HSE06 predicts that the point defect Pt_Zn in wurtzite OZn (charge -1, spin 1/2, about Cs symmetry, nucleus: Zn with 4 O at 1.96 to 1.97 Å, 5.02 Å from the atom with the most spin) has a zinc-67 nuclear quadrupole coupling constant (NQCC) of 0.76 MHz, a ηQ of 0.81, a ∫(ρ↑ − ρ↓) dV over the atom's Voronoi cell of 0.005 electrons, a Ns↑ − Ns↓ in the atom's PAW sphere of 0.002 electrons, a p-orbital spin population in the atom's PAW sphere of 0.002 electrons and a d contribution to the site's PAW-sphere spin magnetisation of 0.001 electrons.